{"formula": "Cu5Si2S", "sg": "Cmcm, #63", "xc": "DFT (r2SCAN)", "net magnetic moment μ [μB/atom]": 0.0}